crystal & space group & system & method & result \\
\hline
orthorhombic VW$_4$Si$_{10}$ & No. 69 & (001) surface plane, film 11.3 angstroms in thickness & PBEsol & work function Φ 4.39 eV \\
tetragonal ordered Ga$_{0.75}$Al$_{0.25}$Sb & No. 115 & neutral antimony monovacancy ($\mathrm{V_{Sb}}$) (next to 2 Al and 2 Ga), 32-site supercell & HSE06 & theoretical gap between the highest occupied and lowest unoccupied levels 0.000 eV \\